Computed values

Compound; System; Functional; Wiberg bond index of the Al–O bond to the leaving group; IAO charge on the central Al atom [e]; Intrinsic atomic orbital (IAO) charge of the departing oxygen [e]
TS for Al-O bond rupture in AlCl₂(H₂O)-OAl(OH)₂(H₂O) (cluster model of Al₂O₃) by aqueous OH⁻; "3 further explicit waters, etchant at 1 mol/L, hydrolysis; at this point: Al-O breaks"; ωB97M-V/SMD//B3LYP-D4; 0.13; 1.21; -0.93